[HSE06 on r2SCAN geometries] a-InGaZnO4 model prepared by cooling at 270 K/ps, O atom (bonded to 2 In and 1 Zn at 1.96 to 2.10 Å), melt-quench model no. 8, without defects (remark: such values missed their lab check; a learned potential made the glass): ¹⁷O NMR quadrupolar coupling parameter C_Q = 6.17 MHz
[DFT (LDA)] silicon-doped tetragonal-phase HfO2 (P42/nmc), doping level 18.8% of cation sites, fully relaxed, single Hf26Si6O64 SQS (remark: not checked against measurements; the tetragonal cell is distorted, and is tetragonal only on average): theoretical band-gap energy (counting any defect levels) = 4.0 eV
[rev-vdW-DF2] the reaction CoCl2* + Al* → AlCl* + CoCl* on Al/Co-terminated CoAl(110) (remark: this method puts whole depositions too far uphill; the program warned about an electronic state): reaction energy with each species adsorbed separately = -1.04 eV
[RPBE] Ir adatom on the Si-terminated (011) surface of MnP-type IrSi, bulk-terminated, minimum-surface-energy termination (remark: not checked against measurements; the perfect crystal would probably distort at 0 K; the crystal distorts easily, so it may depend on the cell; may not be converged with the cell's size): effective formation energy (stoichiometric bulk reference, 300 °C) = 1.01 eV
[r2SCAN+rVV10] GaN(0001), with OH on three in four of the top Ga atoms and H2O on the rest, band of the O-H stretch of hydrogen-bonded OH2 bonded to Ga (the 2nd highest in wavenumber of 5 such; one mode per cell), 1.0 nm² cell (remark: not checked against measurements; the slab has an unscreened polarization field): IR intensity per cell with the field normal to the surface = 3.4 km/mol
[r2SCAN+rVV10] Ru(0001) (clean surface), reaction Ru(EtCp)2 → Ru(EtCp)* + EtCp* (Ru(EtCp)2 = bis(ethylcyclopentadienyl)ruthenium), surface cell area 1.01 nm² (remark: a structure isn't fully relaxed): lower bound on the imaginary frequency of the transition state = 85 1/cm
[r2SCAN+rVV10] SiO2 glass, one Ar atom, guest in the most stable position of one cell, its centre 3.38 Å from the nearest atom of the empty glass, nearest guest–host pair Ar–O at 3.40 Å (remark: not checked against measurements; a learned potential made the glass): E_sol (vs. free gas, < 0 if bound) = -0.25 eV, zero-point energy correction to the solution energy = 0.01 eV
[RPBE] Zn_Cu at the (101)[010] symmetric tilt grain boundary in θ-CuAl2, one impurity atom per 0.92 nm² (remark: not checked against measurements; a lower structure of the clean boundary exists): change in ideal work of separation per segregant atom, Rice-Wang thermodynamic model, segregant at its most favourable site on either fracture surface (negative if embrittling) = -0.44 eV
[DFT-HSE06] W-for-S substitution in a freestanding 2H-phase MoS2 monolayer (remark: such values missed their lab check): (+2/+1) charge transition level above the VBM = -0.41 eV, (+2/+1) charge transition level below the CBM = 2.63 eV, position of the +2/+1 defect transition level relative to E_vac = -6.79 eV, (+1/0) charge transition level above the VBM = 0.96 eV, donor ionization energy (+1/0) = 1.27 eV, position of the +1/0 defect transition level relative to E_vac = -5.42 eV
[optB88-vdW//rev-vdW-DF2] atomic Br adsorbed on Mo/Si-terminated tetragonal MoSi2(110) (remark: the same calculation in rev-vdW-DF2 missed its lab check): binding energy to the surface (negative if bound) = -3.31 eV, formation energy relative to HBr(g) and H2(g) = -1.69 eV
[DFT-r2SCAN] an O vacancy in a stack of amorphous HfO2 between Ti3AlC(001) electrodes, 1.8 Å from the electrode's outer plane at interface 1, at a site bonded to 1 Al + 2 Hf, 7.2×10¹³ per cm² (remark: one site in one model): number of electrons transferred from the defect to the electrode (Bader) = 1.02, d_min(Al–Hf) across the vacancy = 3.30 Å
[rev-vdW-DF2] reaction CH2C* → CH2* + C* on Si-terminated TiSi(210) (axes b < c < a) (remark: this method missed its lab check): activation energy from the adsorbed reactant = 1.81 eV
[HSE06 at r2SCAN's lattice] zinc blende GeSi, vacant Si site adjacent to the H interstitial, an ordered alloy, charge 0, Cs symmetry, local vibrational mode: the 2nd highest of 3, a bend or wag of H across its bond to Ge: harmonic vibrational frequency (64-site supercell, single k-point) = 564 1/cm
[DFT-r2SCAN] N3Nb4 (I4/mmm, no. 139), Ru on the Nb site, energetically preferred inequivalent site, rich-limit μ set by the bulk elements or by vacancies forming spontaneously, secondary compounds excluded (remark: not checked against measurements): Ru impurity formation energy in the Nb-rich limit, referenced to bulk Ru = 2.26 eV, Ru impurity formation energy in the N-rich limit, referenced to bulk Ru = 0.63 eV
[BEEF-vdW on rev-vdW-DF2 geometries] adsorbate-free Mo(110) surface, ordered monolayer of the alcohol C12H26O (R-OH → RO* + ½ H2, R = dodecyl), surface density 4.09 molecules per nm², 2 in each cell (remark: not checked against measurements): per-molecule reaction energy ΔE_r (from the uncoated surface and gaseous reactant, ΔE_r < 0 favorable) = -2.15 eV, work function Φ of the uncoated substrate = 4.80 eV
[PBE0-D3(BJ)] the gas-phase reaction CuI → Cu + I (remark: not checked against measurements): Δ_rH(298 K) = 266.7 kJ/mol, molar reaction entropy at 298 K, 1 bar = 91 J/(mol K)